First-principles data

* Ga₂InSb₃ (Cm, No. 8): PET-MAD-S 1.6+D3(BJ) (machine-learned potential) incompressibility 47 GPa
* Ba4InNbO8 (C2/m), at 12 GPa: r2SCAN maximum distance from In to its first-shell neighbors 2.170 angstrom, relative change in volume ΔV/V_0 -8.378 %
* L12 FeNi₃ (Pm3̄m, No. 221), +2% (001) biaxial strain: PBE density ρ 8.521 g cm⁻³, average nearest-neighbour interatomic distance 2.502 angstrom, shortest Ni nearest-neighbour distance 2.502 angstrom, maximum distance from Ni to its first-shell neighbors 2.556 angstrom, out-of-plane strain normal to (001) -2.353 %
* Al₃As₂Sb (P3m1, No. 156), +1% (0001) biaxial strain: SevenNet-0+D3(BJ) (machine-learned potential) strain energy E_s 1.744 meV per atom, average in-plane stress (tensile positive) 1.113 GPa
* CoNiCu2 (Imm2), +1.5% uniaxial strain along [001]: PBE DOS within ~0.2 eV of E_F 1.004 states/eV per atom, avg. Fermi velocity v_F 2.583 10⁵ m/s, spin polarization near E_F -64.62 %, maximum spin magnetic moment on a single atom 1.584 μ_B
* ZnTeCl (P21/m): PBE+D3(BJ) (remark: doubtful: it relaxed to a cell whose proportions differ from the given one's by over 8%) DOS within ~0.2 eV of E_F 0.145 states/eV per atom
* titanium mononitride (TiN): optB88-vdW DOS within ~0.2 eV of E_F 0.430 states/eV per atom, avg. Fermi velocity v_F 6.882 10⁵ m/s, shear modulus (VRH average) 186.6 GPa, Young's modulus (Voigt–Reuss–Hill average) 458.0 GPa, elastic constant C11 582.0 GPa, elastic constant C12 128.5 GPa; vs experiment: shear modulus 210 GPa (polycrystal, 298 K), Young's modulus 340 GPa, C11 625 GPa (cubic), C12 171 GPa (cubic)
* CoLaSrO₄ (Cmcm, No. 63): PBE magnetic moment per atom 0.16 μ_B/atom
* Fe₅Mn₃ (Cmm2, No. 35), under an applied pressure of 12 GPa: PBEsol maximum distance from Fe to its first-shell neighbors 2.393 angstrom, relative change in volume ΔV/V_0 -4.484 %
* Zn₂SSe (P3m1, No. 156), ε_[112̄0] = +1.5%, uniaxial: HSE06@PBE calculated bandgap 2.42 eV
* PtNbS₄, two-dimensional structure, strained +2.4% along both in-plane axes: PBE (remark: doubtful: the average over energy may be far from the value at the Fermi level itself, and can even change the other way) DOS within ~0.2 eV of E_F 0.588 states/eV per atom
* BiNaSe₂ (R3̄m, No. 166): GW (G₀W₀@PBE) calculated minimum vertical band gap 1.841 eV
* Al2NP (Ima2): r2SCAN density ρ 2.741 g cm⁻³, average nearest-neighbour interatomic distance 2.034 angstrom, a-axis length 6.931 angstrom, cell length b 6.996 angstrom, lattice parameter c 9.888 angstrom
* cubic perovskite strontium hafnate: PET-MAD-S 1.6 (machine-learned potential) (remark: without LO-TO splitting) highest-frequency Γ mode without LO–TO splitting 588 1/cm
* Sr3HfZrO7 (I4mm): SevenNet-l3i5 (machine-learned potential) lowest zone-center optical phonon frequency (negative if imaginary) -36.68 1/cm
* ZnCdTe₂ (Pmn2₁, No. 31), +1% (001) biaxial strain: PBE strain energy E_s 1.367 meV per atom, average in-plane stress (tensile positive) 0.759 GPa